{"formula": "chalcopyrite CuInSe₂", "case": "substitutional Hg on the In site (Hg_In), 1-in-8 replacement", "xc": "r2SCAN", "lattice constant a [Å]": 5.789, "lattice constant c [Å]": 11.72, "mean distance from the doped site to its 4 nearest neighbours [Å]": 2.666, "change in volume per atom [%]": -0.130}
{"formula": "HfNi4As2", "case": "(001) film, about 8 Å thick (on the ordered crystal's own axes)", "xc": "HSE06", "remark": "doubtful: this k-mesh is coarse for a metal", "work function [eV]": 4.71}
{"formula": "monoclinic ScInAl₂N₄", "sg": "P2/m, No. 10", "xc": "HSEsol", "calculated widest gap near the Fermi level [eV]": 3.079, "calculated gap between filled and empty levels [eV]": 3.079}
{"formula": "rhombohedral KYF₄", "sg": "R-3m, No. 166", "case": "(11-20) face, 7.9 Å thick film", "xc": "PBEsol", "calculated band gap [eV]": 6.49}
{"formula": "Ga₃Te₂Se", "case": "isolated sheet", "xc": "PBEsol", "remark": "doubtful", "ionization energy [eV]": 5.09}
{"formula": "α-GeTe", "sg": "R3m, No. 160", "case": "(11-20) face, 10.4 Å thick film", "xc": "PBEsol", "surface energy [J/m2]": 0.40}
{"formula": "Sc2InN3", "sg": "P-3m1", "xc": "PBEsol", "volume [Å³/atom]": 11.7}
{"formula": "chalcopyrite ZnSnSb₂", "case": "(110) face, 6.7 Å thick film", "xc": "PBEsol", "surface energy [J/m2]": 0.55}
{"formula": "orthorhombic ZrPtGe₂", "sg": "Pmn2₁, No. 31", "case": "(100) face, 6.1 Å thick film", "xc": "PBEsol", "mean distance to the nearest neighbour [Å]": 2.627, "distance between the film's outermost nuclei [Å]": 4.490, "shortest distance between two atoms [Å]": 2.525}
{"formula": "hexagonal SrGaGe", "sg": "P-6m2, No. 187", "xc": "PBEsol+D3(BJ)", "density of states within about 0.4 eV of the Fermi level [states/eV per atom]": 0.405}
{"formula": "rhombohedral GeSi₃C₃Sn", "sg": "R3m, No. 160", "xc": "PBEsol", "lattice constant a [Å]": 3.346, "lattice constant c [Å]": 34.23}
{"formula": "hexagonal LaH₂F", "sg": "P6/mmm, No. 191", "case": "(11-20) face, 4.1 Å thick film", "xc": "PBEsol", "calculated band gap [eV]": 3.07}